Calculated properties

crystal & case & method & remark & result \\
\hline
amorphous In-Ga-Zn-O (In:Ga:Zn = 3:1:1) & O atom (bonded to 1 In and 3 Zn; 3.25 Å from the defect) at an O vacancy holding one H (charge +1; as H on metal; the missing O was bonded to 2 In and 2 Zn; nearest metals Zn at 1.9 Å, Zn at 1.9 Å, In at 2.1 Å, In at 2.5 Å and Zn at 3.7 Å) & r2SCAN & such values missed their lab check; a learned potential made the glass & ¹⁷O quadrupolar coupling constant C_Q -1.23 MHz; electric field gradient asymmetry parameter 0.40 \\
amorphous In-Ga-Zn-O (In:Ga:Zn = 2:3:1) & O atom (bonded to 1 In, 1 Ga and 1 Zn; 3.57 Å from the defect) at interstitial H (charge +1; as a hydroxyl; nearest metals Ga at 2.5 Å, In at 2.6 Å, In at 2.6 Å, In at 2.8 Å and Zn at 3.2 Å) & r2SCAN & such values missed their lab check; a learned potential made the glass; includes a lasting rearrangement of the glass; the sign means little, as η is near 1 & ¹⁷O quadrupolar coupling constant C_Q -5.57 MHz; electric field gradient asymmetry parameter 0.96 \\
amorphous Ga-Zn mixed oxide with a molar Ga-to-Zn ratio of 2:1 & O atom (bonded to 2 Ga and 1 Zn; 2.78 Å from the defect) at interstitial H (charge -1; as H on metal; nearest metals Ga at 1.6 Å, Zn at 2.1 Å, Zn at 2.8 Å, Ga at 2.9 Å and Zn at 3.5 Å) & r2SCAN & such values missed their lab check; a learned potential made the glass; usually not the lowest form at this charge; includes a lasting rearrangement of the glass & ¹⁷O quadrupolar coupling constant C_Q 5.64 MHz; electric field gradient asymmetry parameter 0.08 \\
amorphous In-Ga-Zn oxide (In:Ga:Zn = 2:1:2) & O atom (bonded to 2 In and 1 Ga; 3.07 Å from the defect) at interstitial H (charge -1; as H on metal; nearest metals In at 1.8 Å, In at 2.0 Å, Zn at 2.4 Å, Zn at 2.7 Å and In at 3.2 Å) & LAK on r2SCAN geometries & such values missed their lab check; a learned potential made the glass; usually not the lowest form at this charge & ¹⁷O quadrupolar coupling constant C_Q 3.86 MHz \\
amorphous In-Ga oxide (In:Ga = 1:2) & O atom (bonded to 3 In at 2.03 to 2.20 Å), defect-free, quenched sample 7 & HSE06 on r2SCAN geometries & such values missed their lab check; a learned potential made the glass & ¹⁷O quadrupolar coupling constant C_Q 5.86 MHz \\
amorphous Ga-Zn mixed oxide with a molar Ga-to-Zn ratio of 1:1 & O atom (of a hydroxyl; neighbours Ga at 1.85 Å (which has 4 O), Zn at 1.97 Å (4 O); H at 0.971 Å; 0.97 Å from the defect) at interstitial H (charge +1; as a hydroxyl; nearest metals Ga at 2.4 Å, Zn at 2.6 Å, Ga at 2.7 Å, Zn at 2.9 Å and Ga at 3.1 Å) & r2SCAN & such values missed their lab check; a learned potential made the glass & ¹⁷O quadrupolar coupling constant C_Q 6.95 MHz; electric field gradient asymmetry parameter 0.80 \\
amorphous Ga-Zn mixed oxide with a molar Ga-to-Zn ratio of 1:2 & O atom (bonded to 2 Ga and 2 Zn; to 1 Ga and 2 Zn without the defect; 3.75 Å from the defect) at an O vacancy (charge +2; the missing O was bonded to 1 Ga and 2 Zn; nearest metals Ga at 1.9 Å, Zn at 2.6 Å, Zn at 3.0 Å, Ga at 3.0 Å and Zn at 3.6 Å) & LAK on r2SCAN geometries & such values missed their lab check; a learned potential made the glass & ¹⁷O quadrupolar coupling constant C_Q 2.79 MHz \\
amorphous Ga-Zn mixed oxide with a molar Ga-to-Zn ratio of 1:5 & O atom (bonded to 1 Ga and 3 Zn; 3.64 Å from the defect) at interstitial H (charge -1; as H on metal; nearest metals Zn at 1.6 Å, Zn at 1.6 Å, Zn at 2.8 Å, Zn at 2.9 Å and Zn at 3.2 Å) & LAK on r2SCAN geometries & such values missed their lab check; a learned potential made the glass; usually not the lowest form at this charge; includes a lasting rearrangement of the glass & ¹⁷O quadrupolar coupling constant C_Q 3.33 MHz \\
amorphous In-Zn oxide (In:Zn = 2:1) & O atom (bonded to 4 In; 3.82 Å from the defect) at interstitial H (charge +1; as a hydroxyl; nearest metals Zn at 2.4 Å, In at 2.6 Å, In at 2.7 Å, In at 2.7 Å and Zn at 3.0 Å) & r2SCAN & such values missed their lab check; a learned potential made the glass; includes a lasting rearrangement of the glass; the sign means little, as η is near 1 & ¹⁷O quadrupolar coupling constant C_Q -1.46 MHz; electric field gradient asymmetry parameter 0.99 \\
amorphous In-Ga mixed oxide with a molar In-to-Ga ratio of 1:5 & O atom (bonded to 1 In and 2 Ga; 3.58 Å from the defect) at an O vacancy holding two H (charge 0; as two H on metals; the missing O was bonded to 1 In and 2 Ga; nearest metals Ga at 1.6 Å, Ga at 2.1 Å, In at 2.4 Å, Ga at 3.2 Å and Ga at 3.6 Å) & HSE06 on r2SCAN geometries & such values missed their lab check; a learned potential made the glass & ¹⁷O quadrupolar coupling constant C_Q 5.16 MHz \\
amorphous In-Ga-Zn-O (In:Ga:Zn = 3:2:1) & O atom (bonded to 1 In and 2 Ga; 3.71 Å from the defect) at interstitial H (charge -1; as H on metal; nearest metals Zn at 1.7 Å, In at 1.8 Å, In at 2.6 Å, In at 3.3 Å and Ga at 3.7 Å) & r2SCAN & such values missed their lab check; a learned potential made the glass; usually not the lowest form at this charge & ¹⁷O quadrupolar coupling constant C_Q 4.58 MHz; electric field gradient asymmetry parameter 0.31 \\
amorphous In-Ga-Zn-O (In:Ga:Zn = 1:3:2) & O atom (bonded to 1 Ga and 2 Zn at 1.80 to 1.98 Å), defect-free, melt-quenched sample 8 & r2SCAN & such values missed their lab check; a learned potential made the glass & ¹⁷O quadrupolar coupling constant C_Q 4.50 MHz; electric field gradient asymmetry parameter 0.56 \\
amorphous In-Ga mixed oxide with a molar In-to-Ga ratio of 1:1 & O atom (bonded to 1 In and 2 Ga at 1.89 to 2.12 Å), defect-free, melt-quenched sample 7 & r2SCAN & such values missed their lab check; a learned potential made the glass & ¹⁷O quadrupolar coupling constant C_Q 4.76 MHz; electric field gradient asymmetry parameter 0.35 \\
amorphous In-Ga mixed oxide with a molar In-to-Ga ratio of 3:1 & O atom (bonded to 3 In and 1 Ga; 3.52 Å from the defect) at interstitial H (charge +1; as a hydroxyl; nearest metals In at 2.4 Å, In at 2.4 Å, In at 2.8 Å, In at 2.9 Å and In at 2.9 Å) & r2SCAN & such values missed their lab check; a learned potential made the glass & ¹⁷O quadrupolar coupling constant C_Q 2.80 MHz; electric field gradient asymmetry parameter 0.78 \\
amorphous In-Zn mixed oxide with a molar In-to-Zn ratio of 1:2 & O atom (bonded to 3 In and 1 Zn; 2.93 Å from the defect) at interstitial H (charge +1; as a hydroxyl; nearest metals Zn at 2.3 Å, Zn at 2.4 Å, In at 2.5 Å, Zn at 2.5 Å and Zn at 2.6 Å) & LAK on r2SCAN geometries & such values missed their lab check; a learned potential made the glass; the sign means little, as η is near 1 & ¹⁷O quadrupolar coupling constant C_Q 2.06 MHz \\
amorphous In-Ga-Zn-O (In:Ga:Zn = 5:1:3) & O atom (bonded to 4 In and 1 Zn at 2.14 to 2.51 Å), defect-free, melt-quenched sample 6 & HSE06 on r2SCAN geometries & such values missed their lab check; a learned potential made the glass & ¹⁷O quadrupolar coupling constant C_Q 3.32 MHz \\
amorphous In-Zn mixed oxide with a molar In-to-Zn ratio of 1:3 & O atom (bonded to 4 Zn; 3.57 Å from the defect) at an O vacancy (charge +2; the missing O was bonded to 1 In and 2 Zn; nearest metals Zn at 2.2 Å, In at 2.2 Å, Zn at 2.2 Å, Zn at 2.5 Å and Zn at 2.8 Å) & HSE06 on r2SCAN geometries & such values missed their lab check; a learned potential made the glass & ¹⁷O quadrupolar coupling constant C_Q 2.42 MHz \\
amorphous In-Zn mixed oxide with a molar In-to-Zn ratio of 5:1 & O atom (bonded to 3 In; 2.59 Å from the defect) at an O vacancy (charge +2; the missing O was bonded to 4 In; nearest metals In at 2.2 Å, In at 2.2 Å, In at 2.4 Å, In at 2.4 Å and In at 3.0 Å) & r2SCAN & such values missed their lab check; a learned potential made the glass & ¹⁷O quadrupolar coupling constant C_Q 4.92 MHz; electric field gradient asymmetry parameter 0.12 \\
a-InGaZnO4 (low density, 4.75 g/cc) & O atom (bonded to 2 In, 1 Ga and 1 Zn; to 1 In, 1 Ga and 1 Zn without the defect; 3.23 Å from the defect) at an O vacancy (charge 0; the missing O was bonded to 2 In and 1 Ga; nearest metals Ga at 1.4 Å, In at 2.0 Å, In at 2.0 Å, Ga at 3.1 Å and Zn at 3.1 Å) & r2SCAN & such values missed their lab check; a learned potential made the glass & ¹⁷O quadrupolar coupling constant C_Q 3.65 MHz; electric field gradient asymmetry parameter 0.68 \\
amorphous In-Ga-Zn-O (In:Ga:Zn = 1:4:1) & O atom (bonded to 2 Ga and 1 Zn at 1.83 to 1.95 Å), defect-free, melt-quenched sample 6 & HSE06 on r2SCAN geometries & such values missed their lab check; a learned potential made the glass & ¹⁷O quadrupolar coupling constant C_Q 5.37 MHz \\
amorphous In-Ga mixed oxide with a molar In-to-Ga ratio of 2:1 & O atom (bonded to 4 In; 2.87 Å from the defect) at an O vacancy (charge 0; the missing O was bonded to 4 In; nearest metals In at 1.6 Å, In at 2.2 Å, In at 2.2 Å, In at 2.6 Å and In at 3.6 Å) & r2SCAN & such values missed their lab check; a learned potential made the glass & ¹⁷O quadrupolar coupling constant C_Q 2.77 MHz; electric field gradient asymmetry parameter 0.75 \\
amorphous In-Ga-Zn-O (In:Ga:Zn = 1:1:2) & O atom (bonded to 1 Ga and 3 Zn at 1.88 to 2.08 Å), defect-free, melt-quenched sample 7 & HSE06 on r2SCAN geometries & such values missed their lab check; a learned potential made the glass & ¹⁷O quadrupolar coupling constant C_Q -3.11 MHz \\
amorphous In-Ga-Zn-O (In:Ga:Zn = 4:2:3) & O atom (neighbours In at 2.04 Å (which has 5 O), In at 2.07 Å (5 O), In at 2.13 Å (5 O); 3.8 Å from the defect) at an O vacancy with one H 2.2 Å away (charge -1; as H on metal; the missing O was bonded to 1 In, 1 Ga and 2 Zn; the metals nearest to the vacant site are Zn at 1.4 Å, Ga at 1.5 Å, Zn at 2.0 Å, In at 2.4 Å and Zn at 3.4 Å) & HSE06 on r2SCAN geometries & such values missed their lab check; a learned potential made the glass; it may ionize in a larger cell; metals trap two of the electrons, and in HSE06 such forms are almost never as stable as charge +1 & ¹⁷O quadrupolar coupling constant C_Q 4.13 MHz; electric field gradient asymmetry parameter 0.71 \\
amorphous In-Ga-Zn-O (In:Ga:Zn = 2:1:3) & O atom (bonded to 1 Ga and 3 Zn; 3.13 Å from the defect) at an O vacancy holding two H (charge +2; as one H on metal and a hydroxyl; the missing O was bonded to 3 In and 1 Zn; nearest metals In at 2.1 Å, In at 2.1 Å, Zn at 2.5 Å, In at 2.6 Å and Zn at 3.2 Å) & HSE06 on r2SCAN geometries & such values missed their lab check; a learned potential made the glass; the sign means little, as η is near 1 & ¹⁷O quadrupolar coupling constant C_Q -4.33 MHz \\
amorphous Ga-Zn mixed oxide with a molar Ga-to-Zn ratio of 5:1 & O atom (bonded to 2 Ga and 2 Zn; 3.52 Å from the defect) at interstitial H (charge -1; as a hydroxyl; nearest metals Ga at 2.3 Å, Ga at 2.4 Å, Ga at 2.6 Å, Zn at 2.7 Å and Ga at 3.1 Å) & HSE06 on r2SCAN geometries & such values missed their lab check; a learned potential made the glass; metals trap two of the electrons & ¹⁷O quadrupolar coupling constant C_Q 3.54 MHz \\
amorphous In-Ga-Zn oxide (In:Ga:Zn = 4:1:1) & O atom (bonded to 2 In and 1 Zn; 3.69 Å from the defect) at interstitial H (charge -1; as a hydroxyl; nearest metals In at 2.5 Å, In at 2.7 Å, In at 2.8 Å, In at 3.2 Å and In at 3.3 Å) & LAK on r2SCAN geometries & such values missed their lab check; a learned potential made the glass; metals trap two of the electrons, and in HSE06 such forms are almost never as stable as charge +1; includes a lasting rearrangement of the glass; the sign means little, as η is near 1 & ¹⁷O quadrupolar coupling constant C_Q -4.42 MHz \\
amorphous In-Ga-Zn oxide (In:Ga:Zn = 10:1:1) & O atom (bonded to 3 In and 1 Ga; to 2 In and 1 Ga without the defect; 3.19 Å from the defect) at an O vacancy with one H 2.6 Å away (charge -1; as H on metal; the missing O was bonded to 3 In; the metals nearest to the vacant site are In at 1.9 Å, In at 2.2 Å, In at 2.3 Å, In at 2.9 Å and Zn at 3.2 Å) & r2SCAN & such values missed their lab check; a learned potential made the glass; it may ionize in a larger cell; metals trap two of the electrons, and in HSE06 such forms are almost never as stable as charge +1 & ¹⁷O quadrupolar coupling constant C_Q -4.58 MHz; electric field gradient asymmetry parameter 0.86 \\
amorphous In-Ga-Zn-O (In:Ga:Zn = 1:2:1) & O atom (bonded to 2 In and 2 Zn at 2.04 to 2.22 Å), defect-free, melt-quenched sample 6 & r2SCAN & such values missed their lab check; a learned potential made the glass; the sign means little, as η is near 1 & ¹⁷O quadrupolar coupling constant C_Q -1.94 MHz; electric field gradient asymmetry parameter 0.96 \\
amorphous In-Zn mixed oxide with a molar In-to-Zn ratio of 1:5 & O atom (bonded to 1 In and 3 Zn; 3.22 Å from the defect) at an O vacancy holding one H (charge +1; as H on metal; the missing O was bonded to 4 Zn; nearest metals Zn at 1.9 Å, Zn at 2.0 Å, Zn at 2.1 Å, Zn at 3.1 Å and Zn at 3.1 Å) & HSE06 on r2SCAN geometries & such values missed their lab check; a learned potential made the glass & ¹⁷O quadrupolar coupling constant C_Q -1.70 MHz \\
amorphous In-Ga-Zn-O (In:Ga:Zn = 1:1:4) & O atom (bonded to 1 In, 2 Ga and 1 Zn; to 1 In and 2 Ga without the defect; 3.04 Å from the defect) at interstitial H (charge -1; as H on metal; nearest metals Zn at 1.6 Å, Ga at 2.2 Å, Ga at 2.6 Å, Ga at 3.0 Å and Zn at 3.1 Å) & HSE06 on r2SCAN geometries & such values missed their lab check; a learned potential made the glass; usually not the lowest form at this charge; includes a lasting rearrangement of the glass & ¹⁷O quadrupolar coupling constant C_Q 4.23 MHz \\
amorphous Ga2O3 & O atom (bonded to 3 Ga; 3.80 Å from the defect) at an O vacancy holding two H (charge 0; as two H on metals; the missing O was bonded to 3 Ga; nearest metals Ga at 1.6 Å, Ga at 2.0 Å, Ga at 2.1 Å, Ga at 3.0 Å and Ga at 3.6 Å) & LAK on r2SCAN geometries & such values missed their lab check; a learned potential made the glass & ¹⁷O quadrupolar coupling constant C_Q 4.98 MHz \\